a-SiO₂ slab with 4.1 surface OH per nm², reaction O-H* + CoCp2 → O-Co(C5H5)* + CpH (CoCp2 = bis(cyclopentadienyl)cobalt) at a full inhibitor layer of bis(dimethylamino)dimethylsilane (bound by SiMe2(NMe2)2 + H* → SiC4H12N* + C2H7N; 2.1 per nm²), in-plane cell area 1.45 nm²; optB88-vdW//r2SCAN+rVV10 (remark: not checked against measurements; one patch of a glass that a learned potential made; the slab has a lower form); transition-state energy (relative to the separated reactants): 1.62 eV; activation barrier (from the adsorbed state): 2.59 eV; shift of the transition-state energy by the inhibitor (inhibited less uninhibited surface, each at its best site): 1.88 eV; reaction energy (from the separated reactants to the adsorbed products): 0.16 eV; reaction energy (from the separated reactants to the separated products): 0.97 eV
clean ruthenium (0001) surface, reaction Ru(chd)(CO)3 → Ru(chd)(CO)2* + CO* (Ru(chd)(CO)3 = tricarbonyl(1,3-cyclohexadiene)ruthenium) at a full inhibitor layer of butanal (bound by butanal → C4H7O* + ½ H2; 3.8 per nm²), in-plane cell area 1.57 nm²; r2SCAN+rVV10 (remark: not checked against measurements; an unconfirmed saddle); transition-state energy (relative to the separated reactants): 0.43 eV; activation barrier (from the adsorbed state): 1.19 eV; shift of the transition-state energy by the inhibitor (inhibited less uninhibited surface, each at its best site): 4.50 eV
clean tungsten (110) surface, reaction Hf(MeCp)2Me(OMe) → Hf(MeCp)2(OMe)* + Me* (Hf(MeCp)2Me(OMe) = methoxo(methyl)bis(methylcyclopentadienyl)hafnium) at a full inhibitor layer of trimethoxy(propyl)silane (bound by Si(nPr)(OMe)3 → SiC5H13O2* + CH2O* + ½ H2; 2.0 per nm²), less one molecule per cell,, in-plane cell area 1.48 nm²; r2SCAN+rVV10 (remark: not checked against measurements; from a constrained structure, not a true saddle; the reference layer relaxed to a lower form); transition-state energy (relative to the separated reactants): -1.48 eV; activation barrier (from the adsorbed state): 0.46 eV; shift of the transition-state energy by the inhibitor (inhibited less uninhibited surface, each at its best site): 1.61 eV
a-HfO₂ slab with 6.7 surface OH per nm², reaction O-H* + Hf(NMe2)4 → O-Hf(NMe2)3* + HNMe2 (Hf(NMe2)4 = tetrakis(dimethylamido)hafnium) at a full inhibitor layer of pyrrole (bound by pyrrole + OH* → C4H4N* + H2O; 3.3 per nm²), in-plane cell area 1.19 nm²; HSE06-D3(BJ)//r2SCAN+rVV10 (remark: not checked against measurements; an unconfirmed saddle; one patch of a glass that a learned potential made); transition-state energy (relative to the separated reactants): -0.15 eV; activation barrier (from the adsorbed state): 0.95 eV; shift of the transition-state energy by the inhibitor (inhibited less uninhibited surface, each at its best site): 1.90 eV
a-Si₃N₄ surface bearing 4.3 NH₂ groups and 4.3 NH groups per nm², reaction [C2H2N3]* + MoCl5 → Cl* + [C2H2N3]MoCl4 at a full inhibitor layer of 1,2,4-triazole (bound by triazole + NH2* → C2H2N3* + NH3; 3.4 per nm²), in-plane cell area 1.16 nm²; r2SCAN+rVV10 (remark: not checked against measurements; from a constrained structure, not a true saddle; its edge-sharing tetrahedra may be unusually reactive; one patch of a glass that a learned potential made; the slab has a lower form); transition-state energy (relative to the separated reactants): 0.95 eV; activation barrier (from the adsorbed state): 2.47 eV
a-Al₂O₃ slab with 7.2 surface OH per nm², reaction O-[C3H7Cl2Si]* + MoO2Cl2 → O-MoOCl2(O[C3H7Cl2Si])* at a full inhibitor layer of trichloro(propyl)silane (bound by Si(nPr)Cl3 + H* → SiC3H7Cl2* + HCl; 2.7 per nm²), in-plane cell area 1.11 nm²; optB88-vdW//r2SCAN+rVV10 (remark: not checked against measurements; an unconfirmed saddle; one patch of a glass that a learned potential made; the slab has a lower form); transition-state energy (relative to the separated reactants): 0.23 eV; activation barrier (from the adsorbed state): 1.10 eV